DFT results

formula  symmetry  theory  net magnetic moment [μB per atom]
CaMg(TeO₃)₂  Pnma  r2SCAN  0.00
InV3O9  C2/c  r²SCAN+U  0.00
bismuth oxysulphide  Pnnm  r²SCAN+rVV10  0.00
nickel aluminum germanide Ni₈AlGe₃  Pm  r2SCAN  0.00
titanium ruthenium beryllium silicide TiRu₄BeSi₂  I4₁/amd  r2SCAN  0.00
Zr₄CN₃  I4/mmm  PBEsol  0.00
ScHf2IrPt2SnBiSb  Imm2  r2SCAN  0.00
scandium titanium tantalum nitride Sc₇Ti₂TaN₁₀  C2/m  r2SCAN  0.00
strontium magnesium fluoride SrMg₂F₆  Pnma  r2SCAN  0.00
L12 TiZn₃  -  r2SCAN  0.00
radium lutetium tantalum oxide Ra₂LuTaO₆  R3̄m  PBE0  0.00
intermetallic La₄Sn₃  I4̄3d  HSE06  0.00
Sb₃Te₂  R3̄m  r²SCAN+rVV10  0.00
Ga2Se3  P31  HSE06  0.00
intermetallic Y₂Rh₂Sn  P4/mbm  r2SCAN  0.00
ThPt  Cmcm  r2SCAN  0.00